Simulation summary

Al3InP4 (P-43m)
functional: DFT-PBE
static dielectric constant: 11.2

berlinite (aluminum phosphate)
functional: DFT (LDA)
static dielectric constant: 4.8
experimental value: static permittivity = 4.73 (berlinite, single crystal, in the basal plane, constant stress)

HfO2 (hafnium oxide) (P42/nmc), -3% biaxial strain in the (001) plane, other dimensions held
functional: DFT-PBEsol
remark: doubtful
static dielectric constant: 28.9
experimental value: HfO2 (phase not stated): static permittivity = 25 (gate dielectric)

quartz (silica) (P3221), +2.25% uniaxial strain along [0001], other dimensions held
functional: DFT-PBEsol
static dielectric constant: 4.6
experimental value: unstrained SiO2 (quartz, P3121): static permittivity = 4.52

α-LiH2N, -4.5% biaxial strain in the (110) plane, other dimensions held
functional: DFT-PBEsol
static dielectric constant: 6.4

1T-HfS2 (P-3m1), +2.25% shear strain between [1-100] and [0001]
functional: PBE+D3(BJ)
static dielectric constant: 30.2
experimental value: unstrained HfS2 (CdI2 type, P-3m1): static permittivity = 20.5 (in the basal plane, 298 K, from oscillator fit to reflectance, infrared reflectance)

antifluorite beryllium carbide, -1.5% uniaxial strain along [110]
functional: DFT-PBEsol
static dielectric constant: 14.2

AgAlTe2 (I-42d), +3% uniaxial strain along [100]
functional: DFT (LDA)
remark: doubtful
static dielectric constant: 11.0

GaN (gallium nitride), -1% uniaxial strain along [0001]
functional: DFT-PBEsol
static dielectric constant: 10.3
experimental value: unstrained GaN (hexagonal, P63mc): static permittivity = 9 (298 K)

Ga3PAs2 (I-4m2), on the lattice of Al3PAs2
functional: DFT-PBE
remark: doubtful
static dielectric constant: 15.2

cubic CsCdCl3 (Pm-3m), +3% biaxial strain in the (001) plane, other dimensions held
functional: DFT-PBEsol
static dielectric constant: 17.2

reidite (zirconium silicate)
functional: DFT-PBEsol
static dielectric constant: 15.7
experimental value: ZrSiO4 (phase not stated): static permittivity = 12 (293 K)

RbAuSe (Cmcm), +4.5% biaxial strain in the (001) plane, other dimensions held
functional: DFT-PBEsol
static dielectric constant: 9.2

CdZnS2 (P3m1), -1.5% biaxial strain in the (0001) plane
functional: DFT-r2SCAN
static dielectric constant: 8.8

orthorhombic yttrium orthoaluminate
functional: DFT-r2SCAN
static dielectric constant: 16.8
experimental value: static permittivity = 15.7 (at microwave frequency)

GaP (gallium phosphide), on the lattice of AlP
functional: DFT-PBEsol
static dielectric constant: 12.9
experimental value: unstrained GaP (cubic, F-43m): static permittivity = 11.11

Al2SeS (P-6m2)
functional: PBE+D3(BJ)
static dielectric constant: 8.2

Sc3InN4 (C2/m)
functional: DFT-PBE
static dielectric constant: 50.0

zinc-blende AlP (F-43m), -0.8% biaxial strain in the (110) plane
functional: DFT-PBE
static dielectric constant: 10.3
experimental value: unstrained AlP (F-43m): static permittivity = 9.8 (300 K)

HfZrSi2O8 (P-4m2)
functional: DFT-PBEsol
static dielectric constant: 16.6

Al4P3As (Cm), +3.6% biaxial strain in the (001) plane
functional: DFT-PBE
static dielectric constant: 11.2

MoW3S8 (R3m), -2.25% biaxial strain in the (0001) plane
functional: PBE+D3(BJ)
static dielectric constant: 11.9

Zr2N2S (P63/mmc), -3% uniaxial strain along [1-100]
functional: DFT-r2SCAN
static dielectric constant: 21.8

Ge2ZrSnO6 (R3m), at 6 GPa
functional: DFT-PBEsol
static dielectric constant: 15.4

Mg2STe (P3m1), +2% biaxial strain in the (0001) plane, other dimensions held
functional: DFT-PBEsol
static dielectric constant: 8.5

K2Au2GeSe4 (Fddd)
functional: DFT-r2SCAN
static dielectric constant: 10.2

PbSi5N8 (F-43m)
functional: DFT-PBEsol
static dielectric constant: 14.7

Al2O3 (alumina) (R-3), -4.5% biaxial strain in the (0001) plane, other dimensions held
functional: DFT-PBE
static dielectric constant: 8.2
experimental value: unstrained Al2O3 (phase not stated): static permittivity = 10 (alumina)

cotunnite-type barium chloride
functional: PBE+D3(BJ)
static dielectric constant: 10.4
experimental value: static permittivity = 11 (anhydrous)

MgZn4S5 (R3m), +1.5% biaxial strain in the (0001) plane
functional: DFT-PBE
static dielectric constant: 9.2

LuAlO3 (R3c)
functional: DFT-PBEsol
static dielectric constant: 19.2
experimental value: LuAlO3 (hexagonal): static permittivity = 10 (film, accumulation capacitance)

Al4SeS3 (Pm)
functional: DFT-PBEsol
static dielectric constant: 9.2